With ωB97X-D3(BJ), we obtain for gaseous LaCl3(PMe3)⁻ (doublet, anion of: trichloro(trimethylphosphine)lanthanum) a q_Hirshfeld(La) of 0.24 e, a minimum Hirshfeld atomic charge q(Cl) of -0.45 e, a most positive Hirshfeld charge on a single Cl atom of -0.40 e, a Hirshfeld charge on the trimethylphosphine ligand of 0.00 e, a Hirshfeld spin on La of 0.80 and a lowest Hirshfeld atomic spin density among the Cl atoms of 0.01.